Computed values

With r2SCAN+rVV10 with HSE06 band edges, we obtain for brownmillerite-type dicalcium aluminate (010) grown on rhombohedral alumina(01-12) a valence band offset (Ca2Al2O5 relative to Al2O3) of 0.367 eV and a conduction band offset (Ca2Al2O5 relative to Al2O3) of -2.54 eV. With r2SCAN+rVV10 with HSE06 band edges, we obtain for Fm-3m MgS(100) on C2/m SrBi2O4(100) a valence band offset (MgS relative to SrBi2O4) of 0.857 eV and a conduction band offset (MgS relative to SrBi2O4) of 1.16 eV. With r2SCAN+rVV10 with HSE06 band edges, we obtain for rhombohedral thallium bismuth sulfide (10-14) grown on cubic indium phosphide (110), coincidence cell 3 a valence band offset (TlBiS2 relative to InP) of 0.329 eV and a conduction band offset (TlBiS2 relative to InP) of -0.656 eV. Calculations on cubic indium phosphide (110) grown on hexagonal InGaO3(11-20) with r2SCAN+rVV10 with HSE06 band edges yield a valence band offset (InP relative to InGaO3) of 2.61 eV and a conduction band offset (InP relative to InGaO3) of 0.697 eV. Calculations on cubic germanium telluride (100) grown on rhombohedral SrNiF6(11-20) with r2SCAN+rVV10 with HSE06 band edges yield a valence band offset (GeTe relative to SrNiF6) of 3.67 eV and a conduction band offset (GeTe relative to SrNiF6) of 0.119 eV. Calculations on R-3m Bi2Se3(0001) on C2/c BiVO4(010) with r2SCAN+rVV10 with HSE06 band edges yield a valence band offset (Bi2Se3 relative to BiVO4) of 1.62 eV and a conduction band offset (Bi2Se3 relative to BiVO4) of -1.30 eV. With r2SCAN+rVV10 with HSE06 band edges, we obtain for orthorhombic gold(III) oxide (010) grown on orthorhombic OsAs2(010) a valence band offset (Au2O3 relative to OsAs2) of -0.736 eV and a conduction band offset (Au2O3 relative to OsAs2) of 0.511 eV. With r2SCAN+rVV10 with HSE06 band edges, we obtain for C2/m HgCdO2(100) on P63mc ZnO(10-10) a valence band offset (HgCdO2 relative to ZnO) of 0.320 eV and a conduction band offset (HgCdO2 relative to ZnO) of -0.351 eV. Calculations on I-4 ZnAl2Se4(100) on Fdd2 TiP2S6(100) with r2SCAN+rVV10 with HSE06 band edges yield a valence band offset (ZnAl2Se4 relative to TiP2S6) of 0.127 eV and a conduction band offset (ZnAl2Se4 relative to TiP2S6) of 1.03 eV. With r2SCAN+rVV10 with HSE06 band edges, we obtain for P-3m1 SrMg2N2(0001) on P41212 SiO2(101), fit 2 a valence band offset (SrMg2N2 relative to SiO2) of 3.35 eV and a conduction band offset (SrMg2N2 relative to SiO2) of -1.26 eV. Calculations on monoclinic zirconia(111) grown on α-Ge3N4(10-10) with r2SCAN+rVV10 with HSE06 band edges yield a valence band offset (ZrO2 relative to Ge3N4) of -1.94 eV and a conduction band offset (ZrO2 relative to Ge3N4) of -0.558 eV. With r2SCAN+rVV10 with HSE06 band edges, we obtain for hexagonal thallium indium disulfide (0001) grown on orthorhombic AlInN2(110) [wurtzite (10-10)] a valence band offset (TlInS2 relative to AlInN2) of 1.42 eV and a conduction band offset (TlInS2 relative to AlInN2) of -0.314 eV.